| Formula | Space group | Theory | Degree of current spin polarization (negative when minority-spin dominated) [%] | Lowest intraband plasma frequency over all polarization directions [eV] | max. eigenvalue of the ωp tensor [eV] | ρ × λ [10⁻¹⁶ Ω m²] | Resistivity–mean free path product along the most favorable axis [10⁻¹⁶ Ω m²] | Product of bulk resistivity and mean free path along the least favourable axis [10⁻¹⁶ Ω m²] |
|---|---|---|---|---|---|---|---|---|
| high-temperature cubic Ni3Sn | - | r2SCAN | 0.00 | 5.99 | 5.99 | 7.1 | 7.1 | 7.1 |
| Cu12Al17 | I-43m, No. 217 | r2SCAN | 0.00 | 5.46 | 5.46 | 12.9 | 12.9 | 12.9 |